Computed values

| Crystal | Case | Theory | Remark | Computed change in the band gap on doping (between the host-like band edges) [eV] |
|---|---|---|---|---|
| Si3Ge (space group P-4m2) in which Al replaces 6.25% of the Ge atoms (7.5×10²⁰ cm⁻³) | ordered alloy, neutral dopants in a periodic supercell, undoped r2SCAN lattice parameters, without SOC | r2SCAN meta-GGA | the same calculation in HSE06 missed its lab check | -0.023 |
| 2H-WS2 (P63/mmc) with Nb on 4.17% of the W sites (7.7×10²⁰ cm⁻³) | bulk layered crystal, periodic array of neutral dopants, at the undoped r2SCAN+rVV10 lattice, no spin-orbit coupling | LAK on r2SCAN+rVV10 geometries | the same calculation in HSE06 missed its lab check | -0.051 |
| B-doped SiGe (F-43m, 2.2×10²⁰ cm⁻³, 0.926% of Si sites substituted) | ordered alloy, neutral dopants in a periodic supercell, undoped r2SCAN lattice parameters, without SOC | r2SCAN meta-GGA | the same calculation in HSE06 missed its lab check | -0.008 |
| Sn-doped β-Ga2O3 (C2/m, 2.5% of Ga sites substituted, 9.5×10²⁰ cm⁻³) | periodic neutral impurity centers, 6 O in the first coordination shell, pristine r2SCAN lattice vectors, non-SOC calculation | HSE06 on r2SCAN geometries | this method missed its lab check | -0.163 |
| Mg-doped InAs (F-43m, 2.8×10²⁰ cm⁻³, 1.56% of In sites substituted) | regular array of uncharged dopant atoms, r2SCAN+rVV10-optimized cell of the undoped host, spin-orbit effects omitted | r2SCAN meta-GGA | the same calculation in HSE06 missed its lab check | 0.035 |
| β-Ga2O3 (C2/m) with substitutional F_O at a concentration of 3.2×10²¹ cm⁻³ (5.56% of O sites) | neutral dopant in a periodic supercell, site coordinated by 3 Ga (1 tetrahedral), undoped r2SCAN lattice parameters, C_s site symmetry, without SOC | TASK on r2SCAN geometries | the same calculation in HSE06 missed its lab check; another form is close in energy, and other methods may prefer it | -0.213 |
| Cl-doped β-Ga2O3 (C2/m, 1.67% of O sites substituted, 9.5×10²⁰ cm⁻³) | periodic array of neutral dopants, site beside 3 Ga (1 of them tetrahedral), at the undoped r2SCAN lattice, no spin-orbit coupling | TASK on r2SCAN geometries | the same calculation in HSE06 missed its lab check | -0.030 |
| hexagonal GaN (P63mc) with Se substituting for 2.78% of the N atoms (1.2×10²¹ cm⁻³) | periodically repeated neutral dopants, lattice constants fixed at the undoped r2SCAN values, no SOC | LAK on r2SCAN geometries | the same calculation in HSE06 missed its lab check | -0.020 |
| SnO2 (P42/mnm) doped on the Sn site at an atomic ratio Ta/(Ta+Sn) of 4.17% (1.1×10²¹ cm⁻³) | periodically repeated neutral dopants, lattice constants fixed at the undoped r2SCAN values, no SOC | LAK on r2SCAN geometries | the same calculation in HSE06 missed its lab check | 0.112 |
| S-doped InP (F-43m, 3.1×10²⁰ cm⁻³, 1.56% of P sites substituted) | regular array of uncharged dopant atoms, r2SCAN+rVV10-optimized cell of the undoped host, spin-orbit effects omitted | LAK on r2SCAN geometries | the same calculation in HSE06 missed its lab check | -0.047 |
| 2H-MoSe2:P (P63/mmc, [P] = 5.0×10²⁰ cm⁻³, 1.56% of Se sites) | layered bulk, periodic dopants (q = 0), undoped r2SCAN+rVV10 cell, w/o SOC | LAK on r2SCAN+rVV10 geometries | the same calculation in HSE06 missed its lab check | -0.063 |
| Si:Bi (Fd-3m, [Bi] = 2.3×10²⁰ cm⁻³, 0.463% of Si sites) | periodically repeated neutral dopants, lattice constants fixed at the undoped r2SCAN values, no SOC | LAK on r2SCAN geometries | the same calculation in HSE06 missed its lab check | -0.026 |
| GaAs (F-43m) with Ge on 1.56% of the As sites (3.4×10²⁰ cm⁻³) | periodic array of neutral dopants, at the undoped r2SCAN lattice, no spin-orbit coupling | TASK on r2SCAN geometries | the same calculation in HSE06 missed its lab check | -0.052 |
| 2H polytype of MoS2 (P63/mmc) with rhenium replacing 12.5% of the molybdenum (2.3×10²¹ dopant atoms per cm³) | layered bulk, periodic dopants (q = 0), undoped r2SCAN+rVV10 cell, w/o SOC | LAK on r2SCAN+rVV10 geometries | the same calculation in HSE06 missed its lab check | -0.015 |
| hexagonal ZnO (P63mc) with Nb substituting for 2.78% of the Zn atoms (1.2×10²¹ cm⁻³) | periodic array of neutral dopants, at the undoped r2SCAN lattice, site symmetry m, no spin-orbit coupling | LAK on r2SCAN geometries | the same calculation in HSE06 missed its lab check; another form is close in energy, and other methods may prefer it | 0.034 |
| Sn-doped InAs (F-43m, 2.8×10²⁰ cm⁻³, 1.56% of In sites substituted) | regular array of uncharged dopant atoms, r2SCAN+rVV10-optimized cell of the undoped host, spin-orbit effects omitted | LAK on r2SCAN geometries | the same calculation in HSE06 missed its lab check | -0.038 |